crystal & space group & case & method & remark & result \\
\hline
amorphous-phase Ga$_{2}$O$_{3}$ & - & H on metal at an O vacancy holding one H (charge +1) & DFT-r2SCAN & such values missed their lab check, which had only other elements; a learned potential made the glass; some sites include a lasting rearrangement of the glass & size of the quadrupole coupling C_Q of ²H (mean over 12 sites) 0.073 MHz; size of the quadrupole coupling C_Q of ²H (lowest of 12 sites) 0.050 MHz; size of the quadrupole coupling C_Q of ²H (highest of 12 sites) 0.085 MHz; scatter (1σ) of the size of the quadrupole coupling C_Q of ²H (over 12 sites) 0.010 MHz; size of the quadrupole coupling C_Q of ²H (mean over the 4 sites where it's bonded to 1 Ga) 0.076 MHz; size of the quadrupole coupling C_Q of ²H (mean over the 7 sites where it's bonded to 2 Ga) 0.073 MHz \\
single N-for-O substitution in an amorphous oxide with cation composition In:Ga:Zn = 2:1:3 & - & at an O site originally bonded to Zn at 1.98 Å, Zn at 2.02 Å, In at 2.07 Å, In at 2.23 Å & HSE06 (relaxed in HSE06) & a learned potential made the glass; not checked against measurements, and a related check on crystals missed; the RPA puts such levels lower in energy; one site in one model & transition level below conduction band (+1/-1) 0.99 eV \\
F-43m InAs host with silicon incorporated at 1.56% of the indium lattice positions (2.8×10²⁰ cm⁻³) & - & periodic array of neutral dopants, at the undoped r2SCAN+rVV10 lattice, no spin-orbit coupling & TASK on r²SCAN geometries & not checked against measurements & band velocity relative to the undoped band's (corrected for the array's band folding, at the Fermi surface) 0.99; spectral weight kept by the unfolded band (at the Fermi surface) 93 %; share of the band on Si (at the Fermi surface) 3.5 %; share of the band on the replaced atom before doping (at the Fermi surface) 0.9 % \\
the reaction Al(CH3)3* → Al(CH3)2* + CH3* on Al/Ni-terminated NiAl(110) precovered with 22.4 Ni per nm² & - & 0.94 nm² cell & harmonic transition-state theory on rev-vdW-DF2 & this method missed its lab check on clean surfaces' barriers; the surface itself rearranges; may be too fast, as any rise to the separated fragments isn't counted & log10 of the reaction probability per collision from the gas (300 °C) 0.0 \\
amorphous Si3N4 with 4.3 NH2 and 4.3 NH per nm² & - & etch step (*N)2SiF2 + HF(g) → (*N)SiF3 + *NH (HF breaking the Si-N back bond; once the site has reacted with 1 HF), at the Si that starts bonded to F at 1.59, F at 1.61, N at 1.73 and N at 1.75 Å, whose 1.73 Å bond breaks, 1.16 nm² cell & transition-state theory on HSE06-D3(BJ)//r²SCAN+rVV10 & r2SCAN+rVV10 missed its lab check on barriers; its edge-sharing tetrahedra may be unusually reactive; one patch of a glass that a learned potential made; one site of one small amorphous model; the surface is metastable, as it has a lower form & log10 of the rate of crossing the barrier in s⁻¹ (from the gas at 1 Torr, per free site, 25 °C) -13.3; log10 of the rate of crossing the barrier in s⁻¹ (from the gas at 1 Torr, per free site, 250 °C) -6.5; log10 of the rate of crossing the barrier in s⁻¹ (from the gas at 1 Torr, per free site, 600 °C) -2.9; log10 of the rate constant of crossing the barrier in s⁻¹ (from the adsorbed state, 25 °C) -9.3; log10 of the rate constant of crossing the barrier in s⁻¹ (from the adsorbed state, 250 °C) 0.0; log10 of the rate constant of crossing the barrier in s⁻¹ (from the adsorbed state, 600 °C) 4.9 \\
gaseous MeNO2⁻ & - & doublet, anion of: nitromethane & ωB97X-D3(BJ) & - & shortest C-H bond length 1.092 Å; longest C-H bond length 1.103 Å; C-N distance 1.458 Å; N-O bond length 1.299 Å \\
clean TiN (100) facet & - & H2O adsorbed on a full inhibitor layer of pyridine (bound by pyridine → C5H4N* + ½ H2; 4.5 per nm²), 1.78 nm² cell & rev-vdW-DF2//r²SCAN+rVV10 & r2SCAN+rVV10 missed its lab check on layers' densities and losses & molecular adsorption energy (negative if bound) -0.84 eV \\
amorphous InGaZnO4 of low density (5.24 g/cm³) & - & O atom (of a hydroxyl; neighbours Zn at 1.97 Å (which has 4 O), In at 2.16 Å (3 O), In at 2.55 Å (6 O); H at 0.968 Å; 0.97 Å from the defect) at interstitial H (charge -1; as a hydroxyl; nearest metals Zn at 2.4 Å, In at 2.6 Å, In at 3.0 Å, Ga at 3.2 Å and Ga at 3.2 Å) & LAK on r²SCAN geometries & such values missed their lab check; a learned potential made the glass; metals trap two of the electrons, and in HSE06 such forms are almost never as stable as charge +1; includes a lasting rearrangement of the glass & quadrupole coupling C_Q of ¹⁷O -7.09 MHz; field-gradient asymmetry η 0.38 \\
amorphous SiO$_{2}$ bearing 4.1 OH groups per square nanometer & - & Hf atom (in Cl3Hf; bonded to 3 Cl, and to 2 O of the surface) of the adsorbed product of the step O-H* + HfCl4 → O-HfCl3* + HCl, coverage 0.69 per nm² & r²SCAN on r²SCAN+rVV10 geometries & one small patch, and a learned potential made the glass; the surface is metastable, as it has a lower form; the product may have lower forms & Bader charge of Hf (ground state) 2.47 e; Bader charge of Hf (with the core hole, counting its charge) 2.52 e; adsorbate's gain of Bader electrons with the core hole (which overstates the charge transfer) 0.30 \\
wurtzite CoO(0001) with 5.7 bridging OH per nm² (a model of cobalt's native oxide) & - & full inhibitor layer of (dimethylamino)trimethylsilane (bound by SiMe3(NMe2) + H* → SiC3H9* + C2H7N), 1.40 nm² cell, 2.8 molecules per nm² & optB88-vdW//r²SCAN+rVV10 & r2SCAN+rVV10 missed its lab check on layers' densities and losses; this layer may not form; this method nearly closes the oxide's gap & mean reaction energy per molecule -1.04 eV; reaction energy of putting back the most weakly held molecule -1.27 eV \\
gas-phase reaction Fe(CO)4(SMe2) → Fe(CO)4 + Me2S & - & - & r²SCAN-D4//PBE0-D3(BJ) & this method missed its lab check; a ground state's spin is unsure & bond dissociation enthalpy at 298 K 138.1 kJ/mol \\
(2×1) Ge(100) with one hydrogen atom chemisorbed on each atom of the surface dimers & - & etch step (*Ge)GeF3 + HF(g) + HF(g) → *GeH + GeF4(g) + HF(g) (HF breaking the last Ge-Ge back bond, with a second HF as the proton's relay; once the site has reacted with 2 HF), 1.28 nm² cell & r²SCAN+rVV10 & this method missed its lab check on barriers; a barrierless path may exist; a better way to the gas may need less; other bonds change too; the products lie above the transition state; the saddle covers only part of the step & overall barrier (largest rise from any state to a later one, desorption included) 2.46 eV \\
gas-phase reaction NbOCl3 → NbOCl2 + Cl & - & - & ωB97M-V//PBE0-D3(BJ) & not checked against measurements & reaction enthalpy at 298 K 429.8 kJ/mol \\
gas-phase reaction HfCl4 + SiH(NH2)3 → HfHCl3 + SiCl(NH2)3 & - & second reactant: a molecular model of a hydride on nitride; surface modeled: silicon nitride & CCSD(T)//ωB97X-D3(BJ) & not checked against measurements; the pair has a much lower bound form, so the molecule may stay on the site instead & reaction enthalpy at 298 K 86.1 kJ/mol \\
Ce-substituted Pca2₁ HfO$_{2}$, 9.38% of cation sites & - & stress-free, one quasi-random Hf29Ce3O64 cell, lowest unconstrained path found for polarization reversal in 32 formula units & DFT (LDA) & not checked against measurements & switching barrier 56.1 meV per formula unit \\
ligand-exchange intermediate for SiBr$_{4}$(g) + AlH(CH$_{3}$)$_{2}$(g) → SiHBr$_{3}$(g) + Al(CH$_{3}$)$_{2}$Br(g) & - & singlet, with both the old and the new bonds & PW6B95-D3(BJ)//ωB97X-D3(BJ) & not checked against measurements & enthalpy at 298 K relative to the separated reactants -22.7 kJ/mol \\
gaseous Hf(Si(OH)3)Cp2Cl & - & - & ωB97X-D3(BJ) & - & dipole moment 2.38 D \\
the aqueous cleavage of the Ge-F bond of Ge(OH)3-F by H3PO4 & - & 3 further explicit waters, etchant at 1 mol/L, associative path & PBE0-D3(BJ)/SMD//B3LYP-D4 & this method missed its lab check & Gibbs energy of the reactant complex relative to the separated reactants (25 °C) 8.6 kJ/mol; Gibbs energy of the first transition state relative to the separated reactants (Ge-O forms and 2 H transfers, 25 °C) 27.4 kJ/mol; Gibbs energy of the intermediate relative to the separated reactants (adduct, 25 °C) -3.0 kJ/mol; Gibbs energy of the second transition state relative to the separated reactants (Ge-F breaks and H transfer, 25 °C) 31.7 kJ/mol; Gibbs energy of the product complex relative to the separated reactants (25 °C) 18.9 kJ/mol \\
reaction Ru(PhEt)(chd)(g) + 4 N2H4(g) → Ru(s) + C6H6(g) + 8 HCN(g) + 10 H2(g) & - & PhEt: ethylbenzene, chd: 1,3-cyclohexadiene & r²SCAN+rVV10//rev-vdW-DF2 & this method missed its lab check, putting depositions too far uphill & electronic reaction energy 11.09 eV; reaction free energy with each gas at 1 bar (200 °C) -1.09 eV; reaction free energy with each gas at 1 bar (300 °C) -3.06 eV; reaction free energy with each gas at 1 bar (400 °C) -5.06 eV \\
OH-terminated m-HfO$_{2}$($\bar{1}$11) (terminal OH: 2.3 nm⁻², bridging OH: 2.3 nm⁻²) & - & surface Hf atom (bonded to 6 O, and to Cl of the adsorbate; 1.9 Å below the adsorbate-free surface's top heavy atom) beside intact adsorbed Cl2, coverage 0.76 per nm² & r²SCAN+rVV10 & - & shortest bond length Hf-O 2.00 Å; longest bond length Hf-O 2.25 Å; bond length Hf-Cl (to the adsorbate) 3.08 Å \\
Si(OEt)4 adsorbed on bare bixbyite Y2O3(111) & - & coverage 0.52 per nm², intact & r²SCAN+rVV10 & - & net Bader charge on the adsorbate -0.06 e; vacuum level shift on adsorption -0.24 eV \\
rutile SnO2 & P42/mnm & C on O's site, charge -1, spin 1/2, about C2v symmetry, nucleus: C with 3 Sn at 2.06 to 2.08 Å, part of the defect and with the most spin & DFT-HSE06 & - & principal ¹³C hyperfine value (smallest in size) 15.4 MHz; principal ¹³C hyperfine value (middle in size) 16.5 MHz; principal ¹³C hyperfine value (largest in size) 231 MHz; core-polarization part of the isotropic ¹³C hyperfine coupling -85.6 MHz \\
pentatungsten trisilicide (W$_{5}$Si$_{3}$) & I4/mcm, tetragonal & Vac$_{Si}$, the 8h Si site & LAK + defect scattering theory & not checked against measurements; spin-orbit coupling would change it & residual resistivity in the dilute limit (averaged over directions) 25.4 μΩ cm per at.% \\
InLi$_{2}$Pd & F$\bar{4}$3m, cubic & r2SCAN structure & LAK & - & product ρλ of resistivity and mean free path (constant mean free path) 8.93 ×10⁻¹⁶ Ω m² \\